{"compound": "bare Ir(111)", "system": "ordered monolayer of the carboxylic acid C7H6O2 (R-COOH → RCOO* + ½ H2, R = phenyl), 4.49 molecules per nm², 2 per cell", "method": "BEEF-vdW on rev-vdW-DF2 geometries", "remark": "not checked against measurements", "substrate work function before coating [eV]": 5.72}
{"compound": "clean Al(111)", "system": "ordered monolayer of the sulfonic acid C18H38O3S (R-SO3H → RSO3* + ½ H2, R = octadecyl), 4.15 molecules per nm², 2 per cell", "method": "optB88-vdW on rev-vdW-DF2 geometries", "remark": "not checked against measurements; noisy by about 0.05 eV", "substrate work function before coating [eV]": 4.21}
{"compound": "unfunctionalized NiAl(110)", "system": "ordered monolayer of the phosphonic acid C18H39O3P (R-PO(OH)2 → RPO3* + H2, R = octadecyl), 3.46 molecules per nm², 2 per cell", "method": "rev-vdW-DF2", "remark": "not checked against measurements", "substrate work function before coating [eV]": 4.93}
{"compound": "bare RuO2(110)", "system": "ordered monolayer of the sulfonic acid C12H26O3S (R-SO3H → RSO3* + H*, R = dodecyl, H* on a surface anion), 5.1 molecules per nm², 2 per cell", "method": "optB88-vdW on rev-vdW-DF2 geometries", "remark": "not checked against measurements; r2SCAN+rVV10's magnetism here may be an artefact; noisy by about 0.05 eV", "substrate work function before coating [eV]": 5.75}
{"compound": "clean Cu(110)", "system": "ordered monolayer of the phosphonic acid C6H7O3P (R-PO(OH)2 → RPO3H* + ½ H2, R = phenyl), 3.72 molecules per nm², 1 per cell", "method": "rev-vdW-DF2", "remark": "not checked against measurements", "substrate work function before coating [eV]": 4.73}